DFT results

Formula	Space group	Case	Method	Remark	Result	lab value
SrAlGaPo4	I222	-	HSE06	-	formation energy per atom -0.7 eV/atom	-
indium manganese phosphide InMnP	P4/nmm	constrained to the MgMnP lattice	r2SCAN	without LO-TO splitting	highest optical phonon frequency at Γ 430 1/cm	-
RbKBr2F2	Cmcm	biaxially strained by +3% in the (100) plane	PBEsol	-	lowest optical-branch frequency at the BZ center (negative for an imaginary mode) 32.77 1/cm; mean clamped-ion dielectric constant 2.776; directionally averaged long-wavelength refractive index 1.666	-
magnesium cobalt nickel oxide Mg4CoNiO6	C2/m	-	rigid-ion Morse (force field)	-	B0 171 GPa	-
Al5NAs4	R3m	-	HSE06	-	formation energy per atom -0.5 eV/atom	-
ordered Mg0.5Zn0.5S	I41/amd	constrained to the MgCdS2 lattice	r2SCAN	doubtful	mean nearest-neighbour (NN) spacing 2.626 Å	-
Ba-Co-Ga compound Ba2CoGa	R3m	+0.5% uniaxial deformation along [11-20]	PBEsol+DMFT	-	maximum PM-phase persistent d-shell moment 0.368 Bohr magnetons; max. instantaneous d moment 1.449 Bohr magnetons; mass enhancement factor 1.272	-
calcium indium phosphide CaInP	P3m1	-	PBEsol+D3(BJ)	-	computed min. direct gap 1.149 eV	-
GaAl2B2N5	R3m	under biaxial strain of -2.25% in the (0001) plane, other dimensions fixed	PBEsol	-	strain energy Es 16.81 meV per atom; average in-plane stress (tensile positive) -13.96 GPa	-
ordered Cd0.4Zn0.6Se	R3m	constrained to the Mg2Zn3Se5 lattice	AM05	-	computed Eg 0.8 eV	-
Ru-Rh-Cd-Sn compound RuRhCdSn	F-43m	constrained to the RuRhZnSn lattice	PBEsol	without LO-TO splitting	highest optical phonon frequency at Γ 237 1/cm	-
BaHBrCl	Pm	biaxially strained by +0.5% in the (001) plane	r2SCAN+D4	-	mean atomic volume 27 Å³ per atom	-
copper niobium fluoride CuNbF6	Fm-3m	-	SevenNet-l3i5+D3(BJ) (machine-learned potential)	-	B0 42 GPa	-
As2STeSe	P2/m	-	r2SCAN+rVV10	-	lowest optical-branch frequency at the BZ center (negative for an imaginary mode) -61.78 1/cm	-
Ag2Ga2SSe3	R3m	constrained to the In2Ga2SSe3 lattice	LDA	-	DOS near EF (about ±0.2 eV) 0.678 states/eV per atom	-
francium molybdenum silver iodide Fr2MoAgI6	Fm-3m	-	optPBE-vdW	-	total magnetic moment per atom 0.3 Bohr magnetons per atom	-
TlAlPAs	P-4m2	-	MGGAC	-	computed Eg 1.3 eV	-
RhGa2	I4/mcm	-	PBEsol	-	mean atomic volume 16 Å³ per atom	-
Co-Ni-Cu-Sn compound CoNiCuSn2	P3m1	-	r2SCAN	-	DOS near EF (about ±0.2 eV) 0.550 states/eV per atom	-
rubidium barium platinum oxide Rb2BaPtO4	I-4m2	-	OFR2	-	mean atomic volume 18 Å³ per atom	-
WC-type zirconium monosulfide	-	-	HSE06	without LO-TO splitting	highest optical phonon frequency at Γ 334 1/cm	-
Ti3Si	Pm-3n	on the lattice of V3Si	PBEsol	-	DOS near EF (about ±0.2 eV) 1.161 states/eV per atom	-
NaInZrF6	P312	-	PBEsol	-	conduction-band effective mass 0.91 m₀	-
zirconium nickel aluminum antimonide Zr2Ni2AlSb	I-42d	-	HSE06	-	mean atomic volume 18 Å³ per atom	-
CaTe (calcium monotelluride)	P63/mmc	+1.5% uniaxial deformation along [1-100]	r2SCAN	-	cell parameter a 4.505 Å; c-axis length 7.630 Å; ρ 4.194 g/cm³; mean nearest-neighbour (NN) spacing 3.210 Å; shortest bond length from Te to its first coordination sphere 3.210 Å; longest Te bond length in the first coordination shell 3.225 Å	unstrained CaTe (B1, Fm-3m): density = 4.33 g/cm³
wurtzite beryllium monoxide	-	-	PET-OMat-S (machine-learned potential)	-	directionally averaged lattice thermal conductivity κL at 300 K 297.5 W/(m·K); κ_lat ⊥ c at 300 K 298.0 W/(m·K); c-axis lattice thermal conductivity at 300 K 296.4 W/(m·K); average lattice thermal conductivity of the isotopically pure crystal at 300 K 303.3 W/(m·K)	thermal conductivity = 2.1 W/(cm K), or 210 W/(m K) (ceramic, 98% BeO), thermal conductivity = 370 W/(m K) (bromellite, in the basal plane), thermal conductivity = 2.72 W/(cm K) (alpha, 300 K)
TiS3	P21/m	-	SevenNet-0+D3(BJ) (machine-learned potential)	-	highest zone-center phonon frequency of the computed cell 537.0 1/cm	-
GeSe2 (germanium(IV) selenide)	I41/amd	-	HISS	without LO-TO splitting	highest optical phonon frequency at Γ 178 1/cm	-
ordered Sr0.5Ca0.5Br	R-3m	-	HSE06	without LO-TO splitting	highest optical phonon frequency at Γ 149 1/cm	-
Mn-Fe-Co compound MnFe2Co3	P2/m	-	PBEsol	doubtful: the cells may be in different spin or electronic states, so their differences needn't come from the stated change	shear modulus (VRH average) 156.9 GPa; modulus of elasticity (Hill average) 390.5 GPa	-
cesium potassium indium bromide Cs2KInBr4	P2/m	pressure: 6 GPa	PET-OMAD-S (machine-learned potential)	-	mean atomic volume 31 Å³ per atom	-
Mg2Zn3Se5	I4/mmm	-	LDA	-	mean atomic volume 19 Å³ per atom	-